r2SCAN+D3(BJ) predicts that Nb2NiS4Se2 in #12 has a density of states N(E) averaged over approximately EF ± 0.2 eV of 0.175 states/eV per atom. PBEsol predicts that YNi2B2 in Fddd has a density of states N(E) averaged over approximately EF ± 0.2 eV of 0.543 states/eV per atom. v2-sregTM predicts that Nb3B4 in #71 (+2.4% biaxial strain parallel to (010), zero out-of-plane strain) has a density of states N(E) averaged over approximately EF ± 0.2 eV of 0.305 states/eV per atom. WC predicts that Mo4WSc in #12 (under uniaxial strain of +2% in the [001] direction) has a density of states N(E) averaged over approximately EF ± 0.2 eV of 0.710 states/eV per atom. HSE06 gives Pd3Pt2Si4 in #156 (cell parameters taken from Pt2Ni3Si4) (remark: doubtful: it relaxed to a cell whose proportions differ from the given one's by over 8%) a density of states N(E) averaged over approximately EF ± 0.2 eV of 0.296 states/eV per atom. LDA predicts that AlCo7 in #225 (+1.6% equibiaxial strain in (001)) has a density of states N(E) averaged over approximately EF ± 0.2 eV of 1.485 states/eV per atom, a spin polarisation near the Fermi level of -59.54 % and a maximum atom-resolved spin moment of 1.408 μB. r2SCAN predicts that WLa4As2Te in #10 has a density of states N(E) averaged over approximately EF ± 0.2 eV of 0.969 states/eV per atom, a G_Hill of 30.22 GPa, a Hill-averaged Young's modulus of 78.05 GPa, a Poisson's ratio νH in the Hill approximation of 0.291, a longitudinal sound speed in the polycrystalline material of 3.853 km s⁻¹ and a shear sound speed (polycrystalline) of 2.091 km s⁻¹. MS0 gives AgIn2Sb in #123 a density of states N(E) averaged over approximately EF ± 0.2 eV of 0.439 states/eV per atom and an avg. Fermi velocity vF of 10.03 10⁵ m/s. HSE06 gives Bi2GaZr2Hf4 in #38 a density of states N(E) averaged over approximately EF ± 0.2 eV of 0.249 states/eV per atom. HSE06 predicts that AgCoW2 in #25 (pressure: 4 GPa) has a density of states N(E) averaged over approximately EF ± 0.2 eV of 0.492 states/eV per atom and an avg. Fermi velocity vF of 5.525 10⁵ m/s. PBEsol gives Al3AgCo3 in #107 a density of states N(E) averaged over approximately EF ± 0.2 eV of 0.695 states/eV per atom, a spin polarisation near the Fermi level of -43.91 % and a maximum atom-resolved spin moment of 1.772 μB. BLYP predicts that NiO in I4/m (on the lattice of ZnO) has a density of states N(E) averaged over approximately EF ± 0.2 eV of 0.858 states/eV per atom, a spin polarisation near the Fermi level of -92.52 % and a maximum atom-resolved spin moment of 1.557 μB. In experiments on unstrained NiO (Fm-3m), the ordered moment is 2 μB (for Ni, bulk). HSE06+D3(BJ) gives carbon disulphide (CS2) in #194 (pressure: 1.5 GPa) a density of states N(E) averaged over approximately EF ± 0.2 eV of 0.427 states/eV per atom. PBEsol gives Co3FeV2 in #5 (+3% equibiaxial strain in (001)) a density of states N(E) averaged over approximately EF ± 0.2 eV of 1.224 states/eV per atom, a spin polarisation near the Fermi level of -26.13 %, a maximum atom-resolved spin moment of 1.974 μB and an avg. in-plane stress (+ = tension) of 11.43 GPa. r2SCAN predicts that Ga2Pt2ScIn in #164 (pressure: 7.5 GPa) has a density of states N(E) averaged over approximately EF ± 0.2 eV of 0.387 states/eV per atom. WC predicts that TaSrO3 in #221 (cell parameters taken from SrVO3) has a density of states N(E) averaged over approximately EF ± 0.2 eV of 0.185 states/eV per atom.